DFT results

PBEsol run on Li3ClI2 (Imm2), neutral Ar interstitial defect, 30-atom cell, from the pure elements finished: E_form = 0.9 eV
HSE06 run on ZrHfCN (I-4m2), neutral Hf-on-Zr antisite defect (next to 4 C and 2 N), 32-atom cell, from the pure elements (remark: doubtful: it includes the strain energy of another functional's geometry) finished: E_form = 0.0 eV